CuHg2InTe4 (Cm), +3.6% biaxial strain in the (010) plane; N12; calculated band-gap energy 0.00 eV
KClF6 (R-3), +2.25% uniaxial strain along [11-20]; HSE06; calculated direct band gap 4.446 eV